Si, interstitial indium (In$_{\mathrm{i}}$) diffusion, path: the lowest for long-range travel, charge +1 / r2SCAN (remark: a rival form or path lies close; this method missed its lab check) / diffusion barrier with -2% equibiaxial strain applied in the (001) plane (most favourable orientation): 0.972 eV / minimum hopping barrier among orientations at ε = -1% under uniaxial stress σ ∥ [110]: 0.972 eV / minimum hopping barrier among orientations at ε = +1% under uniaxial stress σ ∥ [110]: 0.974 eV